{"compound": "clean TiN(100)", "system": "bis(acetylacetonato)dicarbonylruthenium adsorbed on a full inhibitor layer of bis(dimethylamino)dimethylsilane (bound by SiMe2(NMe2)2 → SiC4H12N* + C2H6N*; 1.1 per nm²), less one molecule per cell,, 1.78 nm² of surface per supercell", "method": "transition-state theory on rev-vdW-DF2//r2SCAN+rVV10", "remark": "not checked against measurements; with estimated vibrations", "activation energy of non-dissociative desorption at 250 °C (Arrhenius) [eV]": 3.60, "150 °C rate constant for desorption as the intact molecule, as log10(k/s⁻¹)": -20.8, "250 °C rate constant for desorption as the intact molecule, as log10(k/s⁻¹)": -12.6, "350 °C rate constant for desorption as the intact molecule, as log10(k/s⁻¹)": -7.1}
{"compound": "Cu2O(100) with 5.6 μ-OH/nm² (a copper native-oxide model) bearing the O-MoO2Br* product of O-H* + MoO2Br2 → O-MoO2Br* + HBr", "system": "reaction MoO2Br* + H2 → MoHO2* + HBr, 1.43 nm² supercell, gas pressure 10 Pa", "method": "transition-state theory on r2SCAN+rVV10", "remark": "not checked against measurements", "common logarithm of k_des in s⁻¹ for the volatile product at 250 °C": 11.6, "log10 of the reaction probability at 250 °C": -15.4}